[Hf(C$_2$H$_3$O$_2$)$_2$(OH)$_3$(H$_2$O)]- in aqueous media, pentagonal bipyramidal, singlet, ligand bound by 3 carboxyl O; ligand, in any protonation state: acetate; ωB97M-V/SMD//B3LYP-D4 with no outer waters; lowest hafnium–carboxyl oxygen Wiberg bond order: 0.30; largest hafnium–carboxyl oxygen Wiberg bond order: 0.47; WBI_min(Hf–OH): 0.74; highest Wiberg bond index (WBI) between Hf and a hydroxide ligand: 0.76; Wiberg bond order between Hf and coordinated water: 0.30